Computed values

- Hf3Ag2AuZn6 [No. 71]: DFT-LDA (remark: doubtful: it includes the strain energy of another functional's geometry) ΔE_mix vs. Fm-3m HfAgZn2 and Fm-3m HfAuZn2 -1.035 meV atom⁻¹